Calculated properties

At the DFT-r2SCAN level, an O atom (of a hydroxyl; neighbours Ga at 1.88 Å (which has 4 O), In at 2.22 Å (5 O); H at 0.978 Å; 0.98 Å from the defect) at interstitial H (charge +1; as a hydroxyl; nearest metals Ga at 2.3 Å, Zn at 2.5 Å, In at 2.6 Å, Ga at 3.0 Å and In at 3.2 Å) in amorphous indium gallium zinc oxide with an atomic ratio of In:Ga:Zn = 2:3:1 (remark: not checked against measurements; a learned potential made the glass; without the cell's charged background, about 0.2 eV higher per unit of positive charge; with the core hole its sign may differ) shows an initial-state chemical shift of the O 1s binding energy from its mean in the defect-free film of 0.96 eV and an initial-state O 1s core-level binding energy shift relative to the same atom in the defect-free structure of 1.10 eV.